First-principles data

With PBEsol on HSE06 geometries, we obtain for the point defect Ta(Zr) in baddeleyite (zirconium(IV) oxide) (charge 0, spin 1/2, about C1 symmetry, nucleus: Zr with 7 O at 2.06 to 2.27 Å, 3.47 Å from the atom with the most spin) (remark: not checked against measurements) a quadrupole coupling eQVzz/h of ⁹¹Zr of -24.8 MHz.